DFT results

1. AuGeAs₂ in C2/m: r2SCAN meta-GGA volume 20.2 Å³ per atom
2. Mg₃InN in Pm-3m: LAK volume 16.7 Å³ per atom